Calculations on bis(ethylcyclopentadienyl)ruthenium adsorbed on a full inhibitor layer of pivalic acid (bound by tBuCOOH + OH* → C5H9O2* + H2O; 2.8 per nm²) on non-crystalline SiO2 with 4.1 surface OH groups per square nanometer (1.45 nm² periodic slab, gas held at 10 Pa) with transition-state theory on r2SCAN+rVV10 (remark: not checked against measurements; one patch of a glass that a learned potential made; the slab has a lower form; with estimated vibrations) yield a log10 θ_eq of the intact molecule at 250 °C, neglecting reactions of -8.8. Calculations on butyltrihydroxysilane adsorbed on non-crystalline HfO2 with 6.7 surface OH groups per square nanometer (1.19 nm² periodic slab, gas held at 10 Pa) with transition-state theory on r2SCAN+rVV10 (remark: not checked against measurements; one patch of a glass that a learned potential made) yield a log10 θ_eq of the intact molecule at 250 °C, neglecting reactions of 0.0. With transition-state theory on optB88-vdW//r2SCAN+rVV10, we obtain for tetrakis(dimethylamido)molybdenum adsorbed on a full inhibitor layer of aniline (bound by aniline → C6H6N* + ½ H2; 2.0 per nm²) on W(110) (clean surface) (1.48 nm² periodic slab, gas held at 10 Pa) (remark: not checked against measurements; with estimated vibrations) a log10 θ_eq of the intact molecule at 250 °C, neglecting reactions of -5.3. Calculations on (1-ethyl-1,4-cyclohexadiene)(ethylbenzene)ruthenium adsorbed on a full inhibitor layer of bis(dimethylamino)dimethylsilane (bound by SiMe2(NMe2)2 → SiC6H17N2* + ½ H2; 1.9 per nm²) on Ru(0001) (clean surface) (1.57 nm² periodic slab, gas held at 10 Pa) with transition-state theory on r2SCAN+rVV10 (remark: not checked against measurements; with estimated vibrations) yield a log10 θ_eq of the intact molecule at 250 °C, neglecting reactions of -8.6. Calculations on AsH3 adsorbed on a-Si3N4 slab terminated by NH2 (4.3 nm⁻²) and NH (4.3 nm⁻²) (1.16 nm² periodic slab, gas held at 10 Pa) with transition-state theory on HSE06-D3(BJ)//r2SCAN+rVV10 (remark: not checked against measurements; one patch of a glass that a learned potential made; the slab has a lower form) yield a log10 θ_eq of the intact molecule at 250 °C, neglecting reactions of -6.7. With transition-state theory on rev-vdW-DF2//r2SCAN+rVV10, we obtain for tetrakis(dimethylamido)hafnium adsorbed on a full inhibitor layer of butanethiol (bound by BuSH → C4H9S* + ½ H2; 5.6 per nm²), less one molecule per cell, on bare TiN(100) slab (1.78 nm² periodic slab, gas held at 10 Pa) (remark: not checked against measurements; its electronic state is in doubt; the reference layer relaxed to a lower form; with estimated vibrations) a log10 θ_eq of the intact molecule at 250 °C, neglecting reactions of -10.9. With transition-state theory on optB88-vdW//r2SCAN+rVV10, we obtain for imidazole adsorbed on non-crystalline Al2O3 with 7.2 surface OH groups per square nanometer (1.11 nm² periodic slab, gas held at 10 Pa) (remark: not checked against measurements; one patch of a glass that a learned potential made; the slab has a lower form) a log10 θ_eq of the intact molecule at 250 °C, neglecting reactions of 0.0. Calculations on HfCl4 adsorbed on a full inhibitor layer of 1,3-dimethylimidazol-2-ylidene (bound by IMe → C5H7N2* + ½ H2; 3.4 per nm²) on Cu(111) (clean surface) (1.48 nm² periodic slab, gas held at 10 Pa) with transition-state theory on rev-vdW-DF2//r2SCAN+rVV10 (remark: not checked against measurements; the adsorbed precursor has a lower state, perhaps behind a barrier; with estimated vibrations) yield a log10 θ_eq of the intact molecule at 250 °C, neglecting reactions of -7.5.